Calculated properties

1. Hf2MoIr (Fm-3m): r2SCAN meta-GGA energy of formation -0.6 eV per atom